monoclinic HfO2 in P21/c, Fe on Hf's site, charge -1, 5 unpaired electrons by PBEsol -> dNN(Fe–O) 1.95 angstrom, spring constant for stretching between iron and the closest oxygen atom 4.5 eV/Å², Fe–O distance to the 2nd nearest O atom 1.95 angstrom, Fe–O stretching force constant for the 2nd nearest O atom 4.0 eV/Å², Fe–O distance (3rd nearest O atom) 2.08 angstrom, k_stretch(Fe–O) for the 3rd nearest O 1.6 eV/Å²
h-BN, H interstitial defect neighboring a H interstitial defect, at the measured lattice, charge -1, spin 1/2, about C2h symmetry, nucleus: N with 3 B at 1.43 to 1.50 Å, 2.14 Å from the atom with the most spin, mean of 2 alike by r2SCAN on HSE06 geometries (remark: this charge is never the stable one; in a test radical the isotropic part was over 25% off the all-electron value) -> a_iso(¹⁴N) -0.28 MHz, ¹⁴N anisotropic hyperfine constant b (A∥ = a + 2b) 0.88 MHz
Al substituting for Ru in amorphous Ru70Ta30, averaged over the different sites by PBEsol on r2SCAN geometries (remark: the same calculation in r2SCAN missed its lab check; a learned potential made the glass; sites were chosen for an easy hop of the host's atom) -> difference in vacancy-mediated diffusion activation energy from Ru self-diffusion, taken as barrier difference less vacancy binding energy -0.42 eV
one Mo atom on free-standing pristine monolayer 1H-WSe2, at 6% biaxial tension by r2SCAN+rVV10 (remark: not checked against measurements; may not be converged; a trap on the path costs more to leave) -> through-sheet diffusion barrier from where the atom lands 0.13 eV
ion-pair production in the gas phase (e + IrO2I2 → IrOI2⁺ + O⁻ + e) by PBE0-D3(BJ)//ωB97X-D3(BJ) (remark: not checked against measurements; a ground state's spin is unsure) -> thermodynamic energy threshold E_thr at 0 K 10.81 eV
SiCl3N(CH3)2 on δ-Ni2Si(100), Ni-terminated, in the b < a < c axis setting by r2SCAN+rVV10//rev-vdW-DF2 (remark: the same calculation in rev-vdW-DF2 missed its lab check on binding energies) -> ΔG_ads (harmonic approximation, 200 °C, 10 Pa) -0.22 eV, ΔG_ads (harmonic approximation, 300 °C, 10 Pa) 0.08 eV, ΔG_ads (harmonic approximation, 400 °C, 10 Pa) 0.37 eV
single Pt-for-Mo substitution in the uppermost atomic plane of Mo(111) by BEEF-vdW on rescaled rev-vdW-DF2 geometries (remark: the same calculation in rev-vdW-DF2 missed its lab check on pure metals) -> substitution energy E_sub (Pt on the Mo site, elemental solid reference states) -1.01 eV, seg. energy (ref. like site at depth 5.2 Å, negative favors this site) -1.57 eV
polar orthorhombic (Pca21) HfO2 with Cd on 6.25% of the cation sites and compensating vacancies on 3.12% of the O sites, stress-free, one quasi-random Hf30Cd2O62 cell by r2SCAN+rVV10 -> Cd effective coordination number 5.5, mean interatomic distance from Cd to its bonded neighbors 2.274 angstrom, Hf effective coordination number 6.6, mean interatomic distance from Hf to its bonded neighbors 2.125 angstrom, O effective coordination number 3.4, mean interatomic distance from O to its bonded neighbors 2.128 angstrom
non-crystalline In-Ga oxide of metal composition In:Ga = 3:1, O atom (bonded to 3 In and 1 Ga at 1.98 to 2.25 Å), quenched, defect-free, sample ID 3 by LAK on r2SCAN geometries (remark: such values missed their lab check; a learned potential made the glass) -> NQCC C_Q for ¹⁷O -2.32 MHz
a-InGaZnO4, O atom (bonded to 1 In and 3 Ga; 2.81 Å from the defect) at an O vacancy (charge 0; the missing O was bonded to 1 In, 1 Ga and 1 Zn; nearest metals Ga at 1.8 Å, In at 2.1 Å, Zn at 2.4 Å, Ga at 2.8 Å and Ga at 3.2 Å) by r2SCAN (remark: such values missed their lab check; a learned potential made the glass; it may ionize in a larger cell) -> NQCC C_Q for ¹⁷O 2.84 MHz, η (EFG) 0.29
quartz (SiO2) in P3_221, substitutional S on the O site, total magnetic moment 0 μB for q = +2 and 1 μB for q = +1 by HSE06 (remark: it has rearranged away from the named sites; the same atoms are lower as another defect; from an extrapolated curve; such values missed their lab check) -> Franck–Condon energy EFC in final charge state +2, from the ground-state geometry of initial charge state +1 1.86 eV
amorphous multicomponent oxide with In, Ga and Zn cations in a mole ratio of 2:2:1, O atom (bonded to 1 In and 2 Ga at 1.83 to 2.16 Å), quenched, defect-free, sample ID 8 by r2SCAN (remark: such values missed their lab check; a learned potential made the glass) -> NQCC C_Q for ¹⁷O 5.38 MHz, η (EFG) 0.56